Calculated properties

[GGA-PBE] HgAu3Pd4 (#229): ΔHf = -0.13 eV/atom